Simulation summary

crystal; system; theory; remark; result
aqueous Si(NHSiH3)(OSiH3)(OH)-NHSiH3 + H3PO4 reaction (Si–N cleavage, silicon oxynitride cluster model); 1 M etchant, 3 more waters treated explicitly, associative channel, distinct from the lowest-lying path found; r2SCAN-D4/SMD//B3LYP-D4; "this method missed its lab check; ωB97M-V's Si-N barriers are far below those from measured etch rates"; Gibbs energy barrier at 25 °C (largest rise from the reactants or any minimum reached first) 47.7 kJ/mol
aqueous half-reaction [RuF2(OH)2(H2O)2] + e⁻ ⇌ [RuF2(OH)2(H2O)2]⁻; -; ωB97M-V/SMD//B3LYP-D4 with 12 explicit outer waters; the method's mean absolute error on like measurements is 0.19 V; standard reduction potential vs SHE 0.69 V